First-principles data

NaCl-type strontium selenide, [001], [110] shear strain component = +6.75% by PET-OMAD-S (machine-learned potential) => energy relative to the unstrained structure 8.236 meV atom⁻¹, τ_shear 1.333 GPa
GeC in R-3m, +2.4% uniaxial strain along [0001], other dimensions held by PET-OMAD-S (machine-learned potential) => energy relative to the unstrained structure 10.05 meV atom⁻¹, uniaxial stress (tension positive) 9.578 GPa
zinc-blende Sn₀.₅Ge₀.₅, under biaxial strain of +3% in the (001) plane by PET-OMAD-S (machine-learned potential) => energy relative to the unstrained structure 10.45 meV atom⁻¹, mean biaxial stress (tension positive) 1.934 GPa
BeZnSeTe in P3m1, under biaxial strain of -0.75% in the (0001) plane by PET-MAD-S 1.6 (machine-learned potential) => energy relative to the unstrained structure 1.039 meV atom⁻¹, mean biaxial stress (tension positive) -1.003 GPa
Ir (iridium), uniaxially strained by +2.4% along [001] by MEAM (force field) => energy relative to the unstrained structure 11.18 meV atom⁻¹, uniaxial stress (tension positive) 10.60 GPa
alpha′-Ag₃In, (001) biaxial strain, ε_∥ = -1.5%, ε_⊥ = 0 by MACE-MPA-0 (machine-learned potential) => energy relative to the unstrained structure 4.276 meV atom⁻¹, mean biaxial stress (tension positive) -2.520 GPa
A-type lanthana, uniaxially strained by -3.6% along [0001] by PET-MAD-S 1.6 (machine-learned potential) => energy relative to the unstrained structure 5.281 meV atom⁻¹, uniaxial stress (tension positive) -3.007 GPa
Al₃P₂Sb in I-4m2, under biaxial strain of -0.8% in the (001) plane by PBE+D3 => energy relative to the unstrained structure 1.046 meV atom⁻¹, mean biaxial stress (tension positive) -0.904 GPa